First-principles data

| Formula | Space group | System | Method | Remark | Result |
|---|---|---|---|---|---|
| Ga3Y | Pm-3m, No. 221 | -3% biaxial strain in (001), no Poisson relaxation | PET-MAD-S 1.6 (machine-learned potential) | - | lowest zone-center optical phonon frequency (negative if imaginary) 48.57 cm⁻¹ |
| Hf4Pt2In5 | P2/m | -2.25% biaxial strain in the (001) plane, other dimensions held | r2SCAN | - | density of states within about 0.4 eV of the Fermi energy 0.463 states/eV per atom; elastic strain energy 16.50 meV atom⁻¹; ⟨σ∥⟩ (tension positive) -5.507 GPa |
| CoPt6Sn | P4/mmm, No. 123 | +2% (001) biaxial strain | PBEsol+DMFT | - | maximum dynamically screened moment of a d shell in the paramagnetic state 1.807 μB; largest instantaneous d-shell magnetic moment 1.974 μB |
| CoP4Rh3Sb4 | P1, No. 1 | - | PBEsol | doubtful | direction-averaged hole mass mh (harmonic mean) 0.393 m₀ |